DFT results

1. Ta4In9F24 [P-3], no spin: r2SCAN+rVV10 density 5.37 g/cm^3, cohesive energy (E_coh) 4.78 eV per atom, density of states at the Fermi level 0.085 per eV per atom
2. Rh2O3(II)-type Al2O3: DFT (r2SCAN) density 4.07 g/cm^3, energy relative to competing phases 101 meV atom⁻¹, cohesive energy (E_coh) 6.35 eV per atom; vs measured: Al2O3 (corundum, R-3c): density 4 g/cm³ (298 K); Al2O3 (phase not stated): cohesive energy 6.39 eV per atom
3. Sr3GeO [Pnma]: r2SCAN+rVV10 density 4.59 g/cm^3, energy relative to competing phases -22 meV atom⁻¹, cohesive energy (E_coh) 4.19 eV per atom
4. ZrSe2S [P21/m]: r2SCAN+rVV10 density 5.13 g/cm^3, energy relative to competing phases -22 meV atom⁻¹, cohesive energy (E_coh) 4.95 eV per atom
5. InPd3Li3Ge5 [Pbam]: DFT (r2SCAN) density 6.93 g/cm^3, energy relative to competing phases 44 meV atom⁻¹, cohesive energy (E_coh) 3.62 eV per atom, density of states at the Fermi level 0.22 per eV per atom
6. Cs2SbP [P212121]: r2SCAN+rVV10 density 4.38 g/cm^3, energy relative to competing phases 47 meV atom⁻¹, cohesive energy (E_coh) 2.55 eV per atom
7. Au4SrAs2 [R-3m]: DFT (r2SCAN) density 11.54 g/cm^3, energy relative to competing phases 125 meV atom⁻¹, cohesive energy (E_coh) 3.37 eV per atom, density of states at the Fermi level 0.14 per eV per atom
8. Ir5Lu6Li25 [P4/mmm]: DFT (r2SCAN) density 4.90 g/cm^3, energy relative to competing phases 19 meV atom⁻¹, cohesive energy (E_coh) 3.09 eV per atom, density of states at the Fermi level 0.43 per eV per atom
9. AsSeI [Pmn21]: DFT (r2SCAN) density 4.78 g/cm^3, energy relative to competing phases 59 meV atom⁻¹, cohesive energy (E_coh) 2.34 eV per atom
10. Ru4Y8N3 [P4mm]: r2SCAN+rVV10 density 6.75 g/cm^3, energy relative to competing phases 143 meV atom⁻¹, cohesive energy (E_coh) 5.92 eV per atom, density of states at the Fermi level 0.44 per eV per atom
11. RhLi2As [F-43m]: DFT (r2SCAN) density 6.13 g/cm^3, energy relative to competing phases 109 meV atom⁻¹, cohesive energy (E_coh) 3.45 eV per atom, density of states at the Fermi level 0.48 per eV per atom
12. L21 GaFeCo2: DFT (r2SCAN) density 8.86 g/cm^3, energy relative to competing phases -14 meV atom⁻¹, cohesive energy (E_coh) 4.49 eV per atom, density of states at the Fermi level 0.34 per eV per atom
13. CdSc2Se4 [Fd-3m]: r2SCAN+rVV10 density 4.86 g/cm^3, energy relative to competing phases -3 meV atom⁻¹, cohesive energy (E_coh) 4.56 eV per atom
14. Ba2SeCl2 [I4/mmm]: r2SCAN+rVV10 density 4.92 g/cm^3, energy relative to competing phases 159 meV atom⁻¹, cohesive energy (E_coh) 4.57 eV per atom
15. Rb2Ge2O5 [R32]: r2SCAN+rVV10 density 3.83 g/cm^3, cohesive energy (E_coh) 4.60 eV per atom
16. Cr2NiCuO6 [R3]: r2SCAN+U density 5.62 g/cm^3, energy relative to competing phases 37 meV atom⁻¹